First-principles data

Crystal, Symmetry, System, Theory, Remark, Result
Mg4Co, Ibam, -, DFT-PBEsol, doubtful, density of states within about 0.2 eV of the Fermi energy 0.539 states/eV per atom
CrPt4CoP, P4/mmm, -, AM05, doubtful, density of states within about 0.2 eV of the Fermi energy 1.158 states/eV per atom; spin polarization near the Fermi level 88.08 %; largest on-site spin moment 2.512 μ_B
In2AlAsSb2, F222, "+3% uniaxial strain along [001], other dimensions held", DFT-PBEsol, -, density of states within about 0.2 eV of the Fermi energy 0.411 states/eV per atom; elastic strain energy 6.640 meV per atom; applied uniaxial stress (σ > 0 for tension) 2.838 GPa
Cd2 Mn1 Ni1 Zn4, P4/mmm, -, DFT (r2SCAN), -, density of states within about 0.2 eV of the Fermi energy 0.337 states/eV per atom; spin polarization near the Fermi level -13.35 %; largest on-site spin moment 3.707 μ_B
K1 Pr1 S2, R-3m, -, DFT (r2SCAN), -, density of states within about 0.2 eV of the Fermi energy 1.494 states/eV per atom; ⟨v_F⟩ 0.518 10⁵ m/s; spin polarization near the Fermi level 100 %; largest on-site spin moment 2.026 μ_B
Bi3Se4, R-3m, +2% uniaxial strain along [0001], r2SCAN+D3(BJ), -, density of states within about 0.2 eV of the Fermi energy 0.380 states/eV per atom; elastic strain energy 0.663 meV per atom; applied uniaxial stress (σ > 0 for tension) 0.411 GPa
Bi3 Ga4 P1, P-43m, -, DFT-PBEsol, -, density of states within about 0.2 eV of the Fermi energy 0.084 states/eV per atom
Al1 Ir6 Zr1, P4/mmm, -, DFT-PBEsol, -, density of states within about 0.2 eV of the Fermi energy 0.854 states/eV per atom; G_VRH 135.7 GPa; Young's modulus (Voigt–Reuss–Hill average) 353.9 GPa; second-order elastic constant C11 405.8 GPa; second-order elastic constant C12 244.6 GPa; second-order elastic constant C13 251.5 GPa
Fe6PtPdNi2, P4mm, -4.5% biaxial strain in the (001) plane, TM, -, density of states within about 0.2 eV of the Fermi energy 0.666 states/eV per atom; spin polarization near the Fermi level -48.73 %; largest on-site spin moment 2.729 μ_B
Al3 Ba2 Cd4 Mg1, P-4m2, -, DFT-PBEsol, -, density of states within about 0.2 eV of the Fermi energy 0.615 states/eV per atom; G_VRH 21.13 GPa; Young's modulus (Voigt–Reuss–Hill average) 54.90 GPa; second-order elastic constant C11 75.50 GPa; second-order elastic constant C12 21.56 GPa; second-order elastic constant C13 39.85 GPa
V3Zn2, I4/mmm, +1% uniaxial strain along [110], N12, -, density of states within about 0.2 eV of the Fermi energy 0.844 states/eV per atom; elastic strain energy -0.149 meV per atom; applied uniaxial stress (σ > 0 for tension) -0.418 GPa
CuGa2S4, P-3m1, on the lattice of CrGa2S4, r2SCAN-L, -, density of states within about 0.2 eV of the Fermi energy 0.445 states/eV per atom
Co3 Cu1 Ta2, R-3m, -, hybrid DFT (HSE06), -, density of states within about 0.2 eV of the Fermi energy 0.333 states/eV per atom; G_VRH 125.0 GPa; Young's modulus (Voigt–Reuss–Hill average) 320.7 GPa; second-order elastic constant C11 416.5 GPa; second-order elastic constant C12 142.5 GPa; second-order elastic constant C13 159.2 GPa
LaPd4Al3, C2/m, -, TM, -, density of states within about 0.2 eV of the Fermi energy 0.526 states/eV per atom
V5Se2S2, C2/m, +3.6% biaxial strain in the (001) plane, TASK, -, density of states within about 0.2 eV of the Fermi energy 0.664 states/eV per atom
Hf2 Mn3 Nb1, R-3m, -, HSE03, -, density of states within about 0.2 eV of the Fermi energy 0.705 states/eV per atom; spin polarization near the Fermi level 5.30 %; largest on-site spin moment 3.721 μ_B
CrC (chromium monocarbide), Fm-3m, -2% biaxial strain parallel to (001), DFT (r2SCAN), -, density of states within about 0.2 eV of the Fermi energy 0.378 states/eV per atom; ⟨v_F⟩ 3.224 10⁵ m/s
Ca1 Ni1 Si2, P6_3/mmc, "ε = +2% along [0001], all other strain components zero", r2SCAN+rVV10, -, density of states within about 0.2 eV of the Fermi energy 0.294 states/eV per atom; elastic strain energy 2.396 meV per atom; applied uniaxial stress (σ > 0 for tension) 2.201 GPa
Ag9Cu, Pmmm, -, rev-vdW-DF2, "doubtful: the k-mesh, or the interpolation on it, may be too coarse", density of states within about 0.2 eV of the Fermi energy 0.252 states/eV per atom
Cu1 Hf1 In1, P-62m, -, BLYP, -, density of states within about 0.2 eV of the Fermi energy 0.415 states/eV per atom
MgNi8, I4/mmm, -, DFT (r2SCAN), -, density of states within about 0.2 eV of the Fermi energy 1.067 states/eV per atom; spin polarization near the Fermi level -69.86 %; largest on-site spin moment 0.628 μ_B
Al2 B2 Os1, P4/mbm, constrained to the FeAl2B2 lattice, PBEsol+SOC, -, density of states within about 0.2 eV of the Fermi energy 0.242 states/eV per atom
Cr7 Ir1, P4/mmm, -, DFT (r2SCAN), doubtful, density of states within about 0.2 eV of the Fermi energy 0.693 states/eV per atom; spin polarization near the Fermi level 89.11 %; largest on-site spin moment 2.952 μ_B
YTiPt6, P4/mmm, +1.12% shear strain between [110] and [001], DFT (r2SCAN), -, density of states within about 0.2 eV of the Fermi energy 0.460 states/eV per atom; elastic strain energy 0.698 meV per atom; tangential stress 1.237 GPa
Ag1 Bi1 Cu1, I4/mmm, "ε = +2.4% along [100], all other strain components zero", hybrid DFT (HSE06), -, density of states within about 0.2 eV of the Fermi energy 0.388 states/eV per atom
Bi2 Lu3 P1, P-3m1, constrained to the Y3PBi2 lattice, vdW-DF, -, density of states within about 0.2 eV of the Fermi energy 0.207 states/eV per atom
Au3 Co3 Fe1, R3m, -, MS-B86bl, -, density of states within about 0.2 eV of the Fermi energy 0.713 states/eV per atom; spin polarization near the Fermi level -61.78 %; largest on-site spin moment 2.944 μ_B
Eu1 Mg5, P6/mmm, -, HSE12s, -, density of states within about 0.2 eV of the Fermi energy 0.545 states/eV per atom; spin polarization near the Fermi level -4.07 %; largest on-site spin moment 7.074 μ_B
C3 Hf1 Si1 Ti3, R3m, uniaxial strain ε = +1% along [0001], revTPSS, -, density of states within about 0.2 eV of the Fermi energy 0.304 states/eV per atom
Rh2 Sn1 Zr1, Fm-3m, constrained to the ZrCo2Sn lattice, DFT (r2SCAN), -, density of states within about 0.2 eV of the Fermi energy 0.810 states/eV per atom; ⟨v_F⟩ 3.231 10⁵ m/s
K2TaCl6, Fm-3m, +1% biaxial strain in the (110) plane, DFT-PBEsol, -, density of states within about 0.2 eV of the Fermi energy 0.908 states/eV per atom; elastic strain energy 0.033 meV per atom; mean in-plane stress σ_∥ (positive = tensile) 0.319 GPa
Cu1 Sb1 Te1, Pmn2_1, -, DFT-PBEsol, -, density of states within about 0.2 eV of the Fermi energy 0.384 states/eV per atom